First-principles data

harmonic transition-state theory on optB88-vdW//rev-vdW-DF2 predicts that the surface reaction Rh(acac)3(ads) → Rh(acac)2(ads) + acac(ads) on Rh(211) at an initial O coverage of 5.6 nm⁻² (1.78 nm² cell, acac: acetylacetonate) (remark: the same calculation in rev-vdW-DF2 missed its lab check on clean surfaces' barriers; DFT didn't follow the whole path; may be too fast, as any rise to the separated fragments isn't counted) has a decadic logarithm of the forward rate coefficient in s⁻¹ at 200 °C of 3.3, a decadic logarithm of the forward rate coefficient in s⁻¹ at 300 °C of 5.2 and a decadic logarithm of the forward rate coefficient in s⁻¹ at 400 °C of 6.6. harmonic transition-state theory on optB88-vdW//rev-vdW-DF2 predicts that the reaction PH* → H* + P* on Al/Cu-terminated θ-CuAl2(101) (remark: the same calculation in rev-vdW-DF2 missed its lab check on barriers) has a decadic logarithm of the forward rate coefficient in s⁻¹ at 200 °C of 7.3, a decadic logarithm of the forward rate coefficient in s⁻¹ at 300 °C of 8.3, a decadic logarithm of the forward rate coefficient in s⁻¹ at 400 °C of 9.0 and a lg(k_rev/s⁻¹) at 300 °C, site-normalised, unit coverages of 6.3. harmonic transition-state theory on optB88-vdW//rev-vdW-DF2 gives (CH3)3CNH2* → CH3C(CH2)(CH3)NH2* + H* on acac-precovered Ir(111) (3.1 acac/nm²) (1.61 nm² cell, acac: acetylacetonate) (remark: the same calculation in rev-vdW-DF2 missed its lab check on clean surfaces' barriers; the layer rearranges into a higher form than its reference, and a lower one may exist; the layer has a lower arrangement that the search missed; the search may have missed a lower arrangement of the layer; may be too fast, as any rise to the separated fragments isn't counted) a decadic logarithm of the forward rate coefficient in s⁻¹ at 200 °C of 5.8, a decadic logarithm of the forward rate coefficient in s⁻¹ at 300 °C of 7.0 and a decadic logarithm of the forward rate coefficient in s⁻¹ at 400 °C of 7.9. harmonic transition-state theory on rev-vdW-DF2 gives the reaction NiCl2* → NiCl* + Cl* on Al/Ni-terminated NiAl(110) precovered with 12.8 Al per nm² (0.94 nm² cell) (remark: this method missed its lab check on clean surfaces' barriers; it may split as it lands) a decadic logarithm of the forward rate coefficient in s⁻¹ at 200 °C of 6.2, a decadic logarithm of the forward rate coefficient in s⁻¹ at 300 °C of 7.3 and a decadic logarithm of the forward rate coefficient in s⁻¹ at 400 °C of 8.1.